Computed values

Ga3SiCN3 (space group Pm) by AFQMC on cohesion (against r2SCAN) → cohesive energy correction ΔE_coh from AFQMC 0.10 eV per atom
Cs2LiBiF6 (space group Fm-3m) by AFQMC on cohesion (against r2SCAN) → cohesive energy correction ΔE_coh from AFQMC 0.01 eV per atom
Li2BeGeS4 (space group I-42m) by AFQMC on cohesion (against r2SCAN) → cohesive energy correction ΔE_coh from AFQMC 0.07 eV per atom
KBaI3 (space group R3c) by AFQMC on cohesion (against r2SCAN+rVV10) → cohesive energy correction ΔE_coh from AFQMC -0.06 eV per atom
GeSiO4 (space group C222_1) by AFQMC on cohesion (against r2SCAN) → cohesive energy correction ΔE_coh from AFQMC 0.02 eV per atom
CuCd2GaSe4 (space group I-42m) by AFQMC on cohesion (against r2SCAN) → cohesive energy correction ΔE_coh from AFQMC 0.05 eV per atom
Zn2As2O7 (space group C2/m) by AFQMC on cohesion (against r2SCAN) → cohesive energy correction ΔE_coh from AFQMC 0.03 eV per atom
rhombohedral LiNbO3 (space group R3c) by AFQMC on cohesion (against r2SCAN) → cohesive energy correction ΔE_coh from AFQMC 0.08 eV per atom
AgCd2InSe4 (space group I-42m) by AFQMC on cohesion (against r2SCAN+rVV10) → cohesive energy correction ΔE_coh from AFQMC -0.11 eV per atom
KAg2Cl3 (space group Immm) by AFQMC on cohesion (against r2SCAN+rVV10) → cohesive energy correction ΔE_coh from AFQMC -0.10 eV per atom
Mg2SnSiP4 (space group I-4) by AFQMC on cohesion (against r2SCAN) → cohesive energy correction ΔE_coh from AFQMC 0.06 eV per atom
calcite-type GaBO3 (space group R-3c) by AFQMC on cohesion (against r2SCAN) → cohesive energy correction ΔE_coh from AFQMC -0.01 eV per atom
CuAl2AsSe2 (space group I-4m2) by AFQMC on cohesion (against r2SCAN) → cohesive energy correction ΔE_coh from AFQMC 0.03 eV per atom
SrCaS2 (space group P4/mmm) by AFQMC on cohesion (against r2SCAN) → cohesive energy correction ΔE_coh from AFQMC -0.06 eV per atom
double perovskite Sr2ZnTeO6 (space group I4/m) by AFQMC on cohesion (against r2SCAN) → cohesive energy correction ΔE_coh from AFQMC -0.04 eV per atom
half-Heusler LiZnSb by AFQMC on cohesion (against r2SCAN) → cohesive energy correction ΔE_coh from AFQMC 0.08 eV per atom